Calculated properties

According to transition-state theory on rev-vdW-DF2//r²SCAN+rVV10, the etch step (*O)SiF3 + HF(g) + MeOH(g) → *OH + CH3OH(g) + SiF4(g) (HF breaking the last Si-O back bond, with MeOH as the proton's relay; once the site has reacted with 1 HF) on (0001)-oriented α-quartz (SiO2) with 9.7 × 10¹⁴ geminal surface hydroxyls per cm² (simulation cell of 1.44 nm²) (remark: r2SCAN+rVV10 missed its lab check on barriers) has a log10 of the rate constant of crossing the barrier in s⁻¹ (from the adsorbed state, 25 °C) of -9.9, a log10 of the rate constant of crossing the barrier in s⁻¹ (from the adsorbed state, 250 °C) of -1.5 and a log10 of the rate constant of crossing the barrier in s⁻¹ (from the adsorbed state, 600 °C) of 3.0.